1. amorphous In-Ga-Zn-O (In:Ga:Zn = 4:2:3), O atom (bonded to 3 In and 1 Zn; 2.76 Å from the defect) at interstitial H (charge -1; as a hydroxyl; nearest metals Zn at 2.5 Å, In at 2.5 Å, In at 2.5 Å, In at 2.7 Å and Zn at 2.9 Å): HSE06 on r²SCAN geometries (remark: such values missed their lab check; a learned potential made the glass; it may ionize in a larger cell; metals trap two of the electrons, and in HSE06 such forms are almost never as stable as charge +1; the sign means little, as η is near 1) C_Q(¹⁷O) -1.75 MHz
2. amorphous In-Ga-Zn-O (In:Ga:Zn = 1:1:4), O atom (bonded to 1 In and 3 Zn at 1.98 to 2.12 Å), defect-free, melt-quenched sample 4: LAK on r²SCAN geometries (remark: such values missed their lab check; a learned potential made the glass; the sign means little, as η is near 1) C_Q(¹⁷O) 1.58 MHz
3. low-density a-InGaZnO4 model with ρ = 4.75 g·cm⁻³, O atom (bonded to 1 In, 1 Ga and 1 Zn; 2.88 Å from the defect) at interstitial H (charge -1; as H on metal; nearest metals Zn at 1.6 Å, In at 2.5 Å, Zn at 2.7 Å, Zn at 3.0 Å and In at 3.1 Å): r²SCAN (remark: such values missed their lab check; a learned potential made the glass; usually not the lowest form at this charge; includes a lasting rearrangement of the glass) C_Q(¹⁷O) 4.13 MHz, EFG asymmetry parameter η 0.66
4. amorphous In-Ga-Zn-O (In:Ga:Zn = 2:1:2), O atom (of a hydroxyl; neighbours Zn at 2.04 Å (which has 4 O), In at 2.23 Å (5 O), In at 2.41 Å (4 O); H at 0.984 Å; 0.98 Å from the defect) at interstitial H (charge -1; as a hydroxyl; nearest metals Zn at 2.6 Å, In at 2.7 Å, In at 2.7 Å, Zn at 2.9 Å and In at 2.9 Å): r²SCAN (remark: such values missed their lab check; a learned potential made the glass; it may ionize in a larger cell; metals trap two of the electrons, and in HSE06 such forms are almost never as stable as charge +1) C_Q(¹⁷O) -5.62 MHz, EFG asymmetry parameter η 0.29
5. amorphous InGaO_x (In/Ga = 1/5), O atom (neighbours Ga at 1.87 Å (which has 5 O), Ga at 1.88 Å (4 O), Ga at 1.96 Å (4 O); 2.87 Å from the defect) at an O vacancy (charge +2; the missing O was bonded to 2 In and 2 Ga; nearest metals Ga at 2.0 Å, In at 2.4 Å, In at 3.0 Å, Ga at 3.1 Å and In at 3.3 Å): HSE06 on r²SCAN geometries (remark: such values missed their lab check; a learned potential made the glass; includes a lasting rearrangement of the glass) C_Q(¹⁷O) 6.00 MHz, EFG asymmetry parameter η 0.64
6. amorphous In-Ga-Zn-O (In:Ga:Zn = 1:3:2), O atom (bonded to 1 In and 2 Ga; 3.37 Å from the defect) at interstitial H (charge -1; as a hydroxyl; nearest metals Zn at 2.5 Å, In at 2.7 Å, Ga at 2.8 Å, In at 2.8 Å and In at 3.0 Å): r²SCAN (remark: such values missed their lab check; a learned potential made the glass; metals trap two of the electrons, and in HSE06 such forms are almost never as stable as charge +1; includes a lasting rearrangement of the glass) C_Q(¹⁷O) 4.97 MHz, EFG asymmetry parameter η 0.15
7. amorphous In-Ga-Zn oxide (In:Ga:Zn = 2:2:1), O atom (bonded to 1 In, 1 Ga and 1 Zn at 1.80 to 2.08 Å), defect-free, quenched sample 2: r²SCAN (remark: such values missed their lab check; a learned potential made the glass) C_Q(¹⁷O) 5.03 MHz, EFG asymmetry parameter η 0.22
8. amorphous InGaO_x (In/Ga = 3/1), O atom (bonded to 2 In and 1 Ga; 3.21 Å from the defect) at interstitial H (charge +1; as a hydroxyl; nearest metals In at 2.6 Å, In at 2.6 Å, Ga at 2.8 Å, In at 2.8 Å and In at 3.2 Å): LAK on r²SCAN geometries (remark: such values missed their lab check; a learned potential made the glass; includes a lasting rearrangement of the glass) C_Q(¹⁷O) 4.96 MHz
9. amorphous In-Ga-Zn-O (In:Ga:Zn = 3:1:2), O atom (bonded to 1 In, 1 Ga and 2 Zn; 3.25 Å from the defect) at interstitial H (charge +1; as a hydroxyl; nearest metals Zn at 2.3 Å, Zn at 2.3 Å, In at 2.6 Å, In at 2.9 Å and In at 3.0 Å): HSE06 on r²SCAN geometries (remark: such values missed their lab check; a learned potential made the glass) C_Q(¹⁷O) -3.00 MHz
10. amorphous In-Ga-Zn-O (In:Ga:Zn = 4:1:1), O atom (bonded to 3 In; 2.58 Å from the defect) at interstitial H (charge -1; as H on metal; nearest metals In at 1.8 Å, In at 2.0 Å, In at 2.4 Å, In at 3.2 Å and In at 3.6 Å): LAK on r²SCAN geometries (remark: such values missed their lab check; a learned potential made the glass; the structure isn't a minimum in HSE06; usually not the lowest form at this charge; includes a lasting rearrangement of the glass; the sign means little, as η is near 1) C_Q(¹⁷O) -4.35 MHz
11. amorphous InZnO_x (In/Zn = 1/1), O atom (bonded to 2 In and 2 Zn; 3.37 Å from the defect) at interstitial H (charge -1; as H on metal; nearest metals In at 2.0 Å, In at 2.0 Å, Zn at 2.8 Å, In at 2.9 Å and In at 3.8 Å): HSE06 on r²SCAN geometries (remark: such values missed their lab check; a learned potential made the glass; usually not the lowest form at this charge) C_Q(¹⁷O) -2.93 MHz
12. amorphous In-Ga-Zn oxide (In:Ga:Zn = 3:1:1), O atom (bonded to 2 In and 2 Zn; 3.32 Å from the defect) at an O vacancy (charge +2; the missing O was bonded to 4 In; nearest metals In at 2.3 Å, In at 2.4 Å, In at 2.5 Å, In at 2.6 Å and In at 3.6 Å): LAK on r²SCAN geometries (remark: such values missed their lab check; a learned potential made the glass) C_Q(¹⁷O) -3.29 MHz